1. Ba1 Cu1 F1 S1 (P4/nmm, No. 129): WC electron effective mass 0.50 m0
2. Al1 Ga2 In1 O6 (R3, No. 146), ε = +3% along [0001], all other strain components zero: DFT-r2SCAN electron effective mass 0.26 m0